When H at an interstitial site (H_i) in rutile (titanium dioxide) (charge 0, spin 1/2, about C1 symmetry, nucleus: Ti with 6 O at 1.88 to 2.02 Å, 2.83 Å from the atom with the most spin) is calculated with r2SCAN on HSE06 geometries (remark: hardly checked against measurements for such a metal; much of the isotropic part may be the PAW potential's error; the orbital term is left out, and may be large; in a test radical the isotropic part was over 25% off the all-electron value), the A_iso(⁴⁷Ti) is 2.20 MHz.